* AuCuO (Cmme): PBE+U CBM effective mass 0.55 m_0
* tungsten ditelluride (WTe₂), 2D slab: r2SCAN meta-GGA mean in-plane stiffness (2D Young's modulus) 92.09 N/m
* ordered Al₀.₂₅Ga₀.₇₅As₀.₅Sb₀.₅ (P1), P1 site ordering, fraction of unlike pairs = 46%: revPBE (remark: doubtful: it includes the strain energy of another functional's geometry) E_form -0.3 eV/atom
* ordered MgS₀.₅Se₀.₅ (P-4m2): r2SCAN meta-GGA computed smallest direct gap 3.373 eV